According to r2SCAN+SOC, Al2B3P4Sb (No. 160) has a harmonic average of the effective mass of holes over crystal directions of 0.328 mₑ.